Calculated properties

[r²SCAN+U] Sr2MnTiO6 (Fm-3m): mass density = 5.44 g cm⁻³